| Crystal | System | Method | Remark | Result |
|---|---|---|---|---|
| Pbcn-phase HfO<sub>2</sub> supercell with substitutional doping of 6.25 Nb per 100 cations and 3.12 N per 100 anions | zero pressure, one Hf<sub>30</sub>Nb<sub>2</sub>O<sub>62</sub>N<sub>2</sub> SQS | r²SCAN+rVV10 | - | mean Bader charge of Nb 2.75 e; mean Bader charge of Hf 2.74 e; mean Bader charge of O -1.36 e; mean Bader charge of N -1.54 e |
| non-crystalline InGaZnO<sub>4</sub> | In atom (bonded to 5 O; to 6 O without the defect; 2.35 Å from the defect) at an O vacancy (charge +2; the missing O was bonded to 2 In and 2 Zn; nearest metals Zn at 2.1 Å, In at 2.3 Å, In at 2.4 Å, Zn at 2.6 Å and Ga at 3.2 Å) | HSE06 on r²SCAN geometries | such values missed their lab check, which had only other elements; a learned potential made the glass | quadrupole coupling C_Q of ¹¹⁵In 226 MHz |
| a-Ga-Zn-O (cation ratio Ga:Zn = 5:1) | O atom (bonded to 3 Ga and 1 Zn at 1.87 to 2.18 Å), defect-free, melt-quenched sample 1 | r²SCAN with semicore states | such values missed their lab check; a learned potential made the glass | quadrupole coupling C_Q of ¹⁷O 2.59 MHz |
| extra sodium atom in a low-density model of amorphous SiO<sub>2</sub> | defect charge +1, E<sub>F</sub> at mid-gap, mean over cells (lowest-energy site in each) | PBEsol on r²SCAN geometries | not checked against measurements; the glass is a bond-switching model | solution energy (against bulk Na) -1.53 eV; solution energy (against a free Na atom) -2.68 eV |